Computed values

With r2SCAN+rVV10, we obtain for a surface F atom (bonded to Al, and to In of the adsorbate; 0.1 Å below the adsorbate-free surface's top heavy atom) beside intact adsorbed InMe3 on AlN(0001) with 3/4 ML of F (1 ML = one per top-layer Al atom) (adsorbed at an areal density of 1.00/nm²) (remark: the slab has an unscreened polarization field; partly dissociated, with a bond stretched by over 18%; at best metastable, as a reacted form is lower; a bond of the surface opens) a bond length F-Al of 1.73 Å and a bond length F-In (to the adsorbate) of 2.20 Å.